First-principles data

Calculations on aluminum at the antimony position in orthorhombic Sb2S3 (Wyckoff position 4c, coordinated by 5 S at an average distance of 2.70 Å) with HSE06 yield a d_min(Al–S), q = 0 of 2.24 Å, a distance of the Al atom from the lattice site, charge 0 of 0.65 Å, a d_min(Al–S), q = -2 of 2.33 Å and a distance of the Al atom from the lattice site, charge -2 of 0.31 Å.